Calculated properties

| Formula | Space group | Theory | E_form [eV/atom] |
|---|---|---|---|
| C7H6ClN5Zn | P21/c | r2SCAN+rVV10 | -0.09 |
| Ca4In3Si | Pmm2, No. 25 | DFT (r2SCAN) | -0.54 |
| Sc2NbSi2 | P4/mbm, No. 127 | DFT (r2SCAN) | -0.72 |
| CaPdIO6 | P-31c | DFT (r2SCAN) | -1.10 |
| La2Mg6In3 | P-62m, No. 189 | DFT (r2SCAN) | -0.29 |
| CoSeCl | P3m1 | r2SCAN+rVV10 | -0.65 |
| FeRh2Zn | P4/mmm, No. 123 | DFT (r2SCAN) | -0.35 |
| ZrAu5 | C2/m, No. 12 | DFT (r2SCAN) | -0.32 |